First-principles data

| compound | symmetry | method | remark | ΔH_mix relative to YZrZn6 (P-6m2) and YHfZn6 (P-6m2) [meV per atom] |
|---|---|---|---|---|
| Y2HfZrZn12 intermetallic | P-6m2 | LDA | doubtful: it includes the strain energy of another functional's geometry | -0.383 |